We ran PET-OMat-S+D3(BJ) (machine-learned potential) on Sn3SSe5 in R3 and found that its lowest ω_opt(Γ) (< 0 if imaginary) is 62.54 1/cm.
When the (112̄0) facet of ordered HgS₀.₆Se₀.₄ in R3m, no. 160 (8.5 Å film) is calculated with LDA, the electron affinity is 4.79 eV.